DFT results

r2SCAN+U gives FeScTiO<sub>5</sub> (P-1) an atomic volume of 11.4 Å3/atom. r2SCAN meta-GGA gives Ba3LaCuAs4 (Pmn21) (no spin) an atomic volume of 31.7 Å3/atom.